Computed values

Crystal & Space group & Theory & Heat of formation [eV per atom] \\
\hline
V$_2$RbS$_2$O & P4/mmm & r2SCAN+D3(BJ)-ATM & -1.8 \\
orthorhombic Nb$_3$Pt$_8$Zr & Immm, no. 71 & r2SCAN & -0.8 \\